DFT results

- monoclinic HfO2(001) between TaC(001) electrodes, C atom (bonded to 1 Hf at 2.23 Å and 5 Ta at 2.23 to 2.41 Å; in the electrode's outer plane) in a stack: r2SCAN ΔSCF (remark: atoms' shifts narrowly missed their lab check; one small model of the interface) C 1s binding energy relative to the Fermi level, calibrated to one measured line 282.84 eV, ΔEB(C 1s) relative to the mean line inside the electrode -0.16 eV
- 4H-SiC, ruthenium substitutional on silicon (Ru_{Si}), 4H, Si(h) site, neutral defects at 1×10²⁰ cm⁻³, directionally averaged: PBEsol (partly with r2SCAN force constants) + T-matrix and Boltzmann transport (remark: the same calculation in r2SCAN missed its lab check; from a small supercell, whose images affect the defect strongly) lattice thermal conductivity suppression (1 − κL/κL,0) at room temperature 62 %, defect contribution to the thermal resistivity at room temperature 3.8 m K/kW
- H(ads) on Rh(111) predosed with F to 13.9 atoms per nm², lateral cell area: 1.01 nm²: r2SCAN+rVV10//rev-vdW-DF2 (remark: the same calculation in rev-vdW-DF2 missed its lab check on clean surfaces; an adsorbed atom has sunk below the surface; the slab's lower magnetic state isn't used) formation energy referenced to gas-phase H2 0.26 eV, change in adsorption energy relative to the clean surface (positive = weaker binding) 0.90 eV
- tetragonal ZrO2:Ge,Ti (P42/nmc, 3.12% Ge and 3.12% Ti relative to all cations), zero pressure, one Zr30GeTiO64 SQS: DFT (r2SCAN) (remark: the same calculation in r2SCAN+rVV10 missed its lab check; the cell is held, and may deform if free) mean static dielectric constant at fixed strain 50.2, lowest principal low-frequency permittivity at constant strain, electronic plus ionic 18.8, intermediate principal value of the clamped static dielectric tensor 64.7, maximum principal static dielectric constant, strain-clamped 67.2
- CH3 adsorbed on Ru(0001) precovered with 6.9 CH3 per nm², 1.02 nm² cell: rev-vdW-DF2 d_min(C–Ru), adsorbate C to surface Ru 2.30 angstrom, intra-adsorbate C–H bond length 1.12 angstrom
- Ge-Ge bond cleavage in Ge(GeH3)3-GeH3 (a cluster model of germanium) by OH⁻ in aqueous solution, 3 extra explicit H2O, [etchant] = 1 M, direct route, no adduct: ωB97M-V/SMD//B3LYP-D4 (remark: this method missed its lab check; the change with temperature is unreliable; ωB97M-V's barriers for Ge and SiGe are far above those from measured etch rates) Gibbs free energy of activation ΔG‡ at 80 °C for the greatest climb from the reactants or any previously reached minimum 131.7 kJ/mol, per-bond log10 TST rate (rate in s⁻¹) for 1 M etchant at T = 80 °C -6.6
- pyrrole adsorbed on a free monolayer of MoS2, molecular adsorbate, areal density 0.72 nm⁻²: RPBE-D3//r2SCAN+rVV10 (remark: not checked against measurements) Ead (negative values indicate attraction to the surface) -0.49 eV
- cation–anion co-doped tetragonal Hf0.5Zr0.5O2 (P42/nmc) with La on 3.12% of cation sites and F on 1.56% of anion sites, zero pressure, one Zr16Hf15LaO63F SQS: hybrid DFT (HSE06) (remark: the same calculation in r2SCAN+rVV10 missed its lab check; the tetragonal cell is distorted, and is tetragonal only on average; functionals disagree widely) mean static dielectric constant at fixed strain 36.4, lowest principal low-frequency permittivity at constant strain, electronic plus ionic 18.6, intermediate principal value of the clamped static dielectric tensor 39.8, maximum principal static dielectric constant, strain-clamped 50.8
- interstitial-type H defect near the interface of a monoclinic HfO2(001) layer on non-crystalline SiO2, 0.9 Å into the amorphous SiO2 from interface 1, bonded to 1 O at charge +1, bonded to 1 Si at charge -1, Fermi level at the VBM of monoclinic HfO2, against H2 molecules: hybrid DFT (HSE06) (remark: one site in one model; not checked against measurements) formation energy, charge state +1 -3.68 eV, formation energy, charge state -1 5.00 eV
- *AlH(N(CH3)3) → *Al(N(CH3)3) + *H step on iridium (111): rev-vdW-DF2 Al-H bond length in the transition state (breaking bond) 2.83 angstrom, magnitude of the imaginary frequency at the transition state in the rigid-slab approximation 295 cm⁻¹, transition-state net Bader charge of the adsorbate 1.89 e, zero-point vibrational energy correction to the forward reaction barrier -0.06 eV
- amorphous oxide with a metal composition of In:Ga:Zn = 1:3:2, O atom (bonded to 1 In and 2 Ga; 3.36 Å from the defect) at an O vacancy holding two H (charge +2; as one H on metal and a hydroxyl; the missing O was bonded to 2 In, 1 Ga and 1 Zn; nearest metals Ga at 1.7 Å, In at 2.2 Å, Zn at 2.6 Å, In at 2.7 Å and Ga at 3.7 Å): LAK on r2SCAN geometries (remark: such values missed their lab check; a learned potential made the glass) C_Q(¹⁷O) 4.72 MHz
- beta-Ga2O3 (C2/m, #12), potassium interstitial defect (K_{i}), best-case growth conditions for incorporation, μ_K = -1.52 eV with the elemental standard state as zero: r2SCAN with HSE06 band edges (remark: a lower state may be missing; not checked against measurements) charge-state +1 formation energy (EF at the VB maximum) 2.40 eV, E_form (EF at midgap) 4.50 eV
- Al3Ni5 (Cmmm, #65), (101) top surface, in-plane current perpendicular to [010], single crystal, fully diffuse surfaces, setting with a < b: r2SCAN + a Boltzmann size-effect model (remark: not checked against measurements; its bulk resistivity comes from a calculation that missed its lab check) 295 K resistivity of a 5 nm-thick film 20.2 uOhm cm, 295 K resistivity of a 10 nm-thick film 15.7 uOhm cm, 295 K resistivity of a 20 nm-thick film 13.2 uOhm cm
- the gas-phase dissociation RuO2H⁺ (rearranged) → RuO2⁺ + H: ωB97M-V//ωB97X-D3(BJ) (remark: not checked against measurements; unsure, as CCSD(T) disagrees) ΔE_diss(0 K) 3.84 eV
- a-SiO2 (4.1 OH/nm²), reaction Ru(PhEt)(Et-chd) → Ru(PhEt)* + Et-chd (with further changes of bonds; Ru(PhEt)(Et-chd) = (1-ethyl-1,4-cyclohexadiene)(ethylbenzene)ruthenium), slab cell with a surface area of 1.45 nm²: ωB97M-V//r2SCAN+rVV10 (remark: not checked against measurements; one patch of a glass that a learned potential made; other bonds change too; the slab has a lower form) ΔEr for non-interacting reactants going to non-interacting products 0.62 eV
- bare TiN(100), reaction Ru(PhEt)(Et-chd) → Ru(PhEt)* + Et-chd* (Ru(PhEt)(Et-chd) = (1-ethyl-1,4-cyclohexadiene)(ethylbenzene)ruthenium) at a full inhibitor layer of trimethoxy(propyl)silane (bound by Si(nPr)(OMe)3 → SiC5H13O2* + CH3O*; 1.7 per nm²), less one molecule per cell,, 1.78 nm² cell: rev-vdW-DF2//r2SCAN+rVV10 (remark: not checked against measurements) reaction energy to the adsorbed products, relative to the separated reactants -1.62 eV
- surface reaction BO_ads → B_ads + O_ads on the Si termination of PtSi(011) (cell parameters b < a < c): rev-vdW-DF2 (remark: not checked against measurements; the surface itself rearranges) reaction energy at infinite separation of the adsorbed species 1.69 eV
- alpha-Ge, bromine interstitial migration, path: the lowest for long-range travel, charge +1: DFT (r2SCAN) barrier height for migration 1.51 eV
- neutral Mo atom interacting with a neutral Ru atom in vacuum, lowest electronic state found, positive when Ru carries the partial positive charge: scalar-relativistic r2SCAN dipole moment function μ(R) at R = 0.3 Å 0.76 D, dipole moment function μ(R) at R = 0.35 Å 0.51 D, dipole moment function μ(R) at R = 0.4 Å 0.18 D, dipole moment function μ(R) at R = 0.45 Å -0.92 D, dipole moment function μ(R) at R = 0.5 Å -1.17 D, dipole moment function μ(R) at R = 0.6 Å 0.04 D
- gaseous Rh(MeCp)(CO), name: carbonyl(methylcyclopentadienyl)rhodium: r2SCAN-D4//ωB97X-D3(BJ) (remark: not checked against measurements; lacks the spin-orbit correction) vertical electron detachment energy of the anion 1.74 eV
- beta-Si3N4, manganese substitutional on silicon (Mn_{Si}), defect density 1e20 cm-3, -2 charge state, 5 unpaired spins, electron-phonon scattering not included: r2SCAN + T-matrix and Boltzmann transport (remark: this method missed its lab check on dopants that give free carriers; the defect's scattering is probably a little low; leaves out scattering by the defect's spin or reorientation; may not be converged in the phonon mesh; this method makes the pure crystal's conductivity far too high) κ_lat perpendicular to c at room temperature 58.8 W/mK, κph(300 K) along c 103 W/mK
- RuZr5Sb3 (P63/mcm, #193), cell and coordinates from the r²SCAN meta-GGA: hybrid DFT (HSE06) average carrier speed at the Fermi level 3.00 ×10⁵ m/s
- interstitial Ru in amorphous MgSiO3, charge state 0, ground-state site in each structural model, averaged over models: DFT (r2SCAN) (remark: not checked against measurements; a learned potential made the glass; the glass settled further in some cells) formation energy with μ_Ru = E(bulk Ru) 4.23 eV, solution energy relative to a free Ru atom -2.04 eV
- (001)-oriented polar orthorhombic Hf0.5Zr0.5O2 (space group Pca2_1) between short-circuited (110)-oriented rhodium electrodes, 8 cation layers thick, ordered alloy, fcc Rh strained to match the film, abrupt interfaces, single domain, polarization relative to cubic fluorite: r2SCAN+rVV10 (remark: not checked against measurements) out-of-plane polarisation at the film centre normalised to the bulk value 107 %